Calculated properties

ordered PbSe0.5Te0.5 (No. 141), (100) facet, 9.4 Å thick by BLYP (remark: doubtful: it includes the strain energy of another functional's geometry) → surface energy 0.1 J/m2
ordered Ta0.5Nb0.5Sn2 (No. 97) by r2SCAN+rVV10 → volume 22 Å³/atom